First-principles data

second intermediate in the aqueous cleavage of the Si-O bond of Si(OH)F2-OSiH3 (a cluster model of SiO2) by HF with H3O⁺, 3 further explicit waters, etchant at 1 mol/L, its parts already together, associative path; at this point: adduct by B3LYP-D4/C-PCM → d(Si–O) for the bond to the leaving group 1.838 angstrom
Cu atom adsorbed on the surface of a freestanding 1T-HfS2 monolayer by dielectric-dependent range-separated hybrid r2SCAN (remark: a shallow level, mostly set by the cell's size; depends on the cell's size; such values missed their lab check) → (+/0) donor level above the valence band 2.34 eV, (+/0) donor level below the conduction band 0.71 eV, (+1/0) charge transition level relative to the vacuum level -5.15 eV